Calculated properties

| Compound | Space group | Theory | Result |
|---|---|---|---|
| PuHCl₃ | P-1 | r2SCAN+rVV10 | nearest neighbours (H–H) 0.75 Å; nearest neighbours (Pu–H) 2.59 Å; nearest neighbours (H–Cl) 2.60 Å; nearest neighbours (Pu–Cl) 2.72 Å |
| Ag₂SeF₆ | C2/m | r2SCAN | nearest neighbours (Se–F) 1.94 Å; nearest neighbours (Ag–F) 2.42 Å |
| MgSO₄ | Pmn2₁ | r2SCAN | nearest neighbours (S–O) 1.45 Å; nearest neighbours (Mg–O) 2.06 Å |
| BaSr2Au | R-3m | r2SCAN | nearest neighbours (Sr–Au) 3.13 Å; nearest neighbours (Ba–Ba) 4.52 Å |